| formula | symmetry | theory | volume [Å³ per atom] |
|---|---|---|---|
| ZnIrPt₂ | Cmmm, No. 65 | DFT (r2SCAN) | 14.5 |